MgCl₂, two-dimensional crystal, biaxial in-plane strain ε = +1% by WC => computed band gap 6.3 eV
Cu₃I₂ClBr₆ (space group C2/m), cell parameters taken from Ag₃I₂ClBr₆ by SOGGA => computed band gap 0.0 eV
Pb3ZnSSe3 (space group Amm2), at 0.5 GPa by GW (G0W0@HSE06) => computed band gap 1.0 eV
HgAu₂SiS₃Se (space group Cm) by r2SCAN => computed band gap 0.7 eV
LaPd2SbAs (space group P4/nmm) by HSE06 => computed band gap 0.0 eV
Pb2Sn2Se3Te (space group P4mm) by TASK => computed band gap 1.0 eV
Nb2Al (space group I4/mmm) by HISS => computed band gap 0.0 eV; vs expt.: Nb2Al (P42/mnm): band gap 0 eV (a metal, no gap)
TaLuN₂ (space group P6₃/mmc) by SCAN+rVV10 => computed band gap 0.0 eV